TaSbO5 (I4mm) | DFT (PBE) | mass per unit volume: 4.795 g/cm^3 | mean nearest-neighbour (NN) spacing: 1.914 Å | lattice parameter a: 5.335 Å | c: 9.315 Å | mean Sb-site bond distance (CN = 5): 1.934 Å
Pt2CuAl (P4/mmm), +2.4% uniaxial strain parallel to [001] | DFT (PBE) | DOS within ~0.2 eV of EF: 0.209 states/eV per atom
Nb2W2Se5Te3 (P3m1), under biaxial strain of -0.5% in the (0001) plane | rev-vdW-DF2 | εzz (z normal to the (0001) plane): 0.274 %
SnSe, ultrathin sheet, -2% in-plane biaxial strain | HSE06@PBE | VBM depth below vacuum: 4.08 eV
TiMoCr2C2 (P4mm) | DFT (PBE) | DOS within ~0.2 eV of EF: 0.630 states/eV per atom
SnGeSi4 (P3m1), +0.75% uniaxial strain parallel to [1-100] | MACE-MPA-0 (machine-learned potential) | lowest ω_opt(Γ) (< 0 if imaginary): 68.45 cm⁻¹
GeCSi2O8 (P3) | MACE-MPA-0+D3(BJ) (machine-learned potential) | E_f: -2.14 eV per atom
In4GaAlAs6 (P3m1), under biaxial strain of +0.8% in the (0001) plane | DFT-LDA | lattice parameter a: 4.207 Å | c: 20.38 Å | mass per unit volume: 5.346 g/cm^3 | mean nearest-neighbour (NN) spacing: 2.531 Å | minimum first-shell coordination distance d_min of Al: 2.438 Å | d_max from Al to its first coordination shell: 2.527 Å